Simulation summary

* bond scission of adsorbed BH₃ that gives BH₂* and H* on ruthenium (101̄5): harmonic transition-state theory on rev-vdW-DF2 (remark: this method missed its lab check on barriers) log10 k_f(200 °C) in s⁻¹ 13.0, log10 k_f(300 °C) in s⁻¹ 13.0, log10 k_f(400 °C) in s⁻¹ 13.1, 300 °C reverse rate constant per site at unit coverages, log10(k/s⁻¹) 8.5, log10 of the reactive sticking probability at 300 °C 0.0
* dissociation of adsorbed MoF₂ into adsorbed MoF and F on N-precovered Mo(110) (8.0 N atoms per nm²), surface cell area 1.12 nm²: harmonic transition-state theory on optB88-vdW//rev-vdW-DF2 (remark: the same calculation in rev-vdW-DF2 missed its lab check on clean surfaces' barriers; the surface itself rearranges; only an estimate, as no saddle converged) log10 k_f(200 °C) in s⁻¹ 9.8, log10 k_f(300 °C) in s⁻¹ 10.3, log10 k_f(400 °C) in s⁻¹ 10.7, 300 °C reverse rate constant per site at unit coverages, log10(k/s⁻¹) 12.8